First-principles data

## CsKAl2F8 (space group P-4m2), (2+2) SL
PBEsol results
direction-averaged hole mass mh (harmonic mean): 5.132 mₑ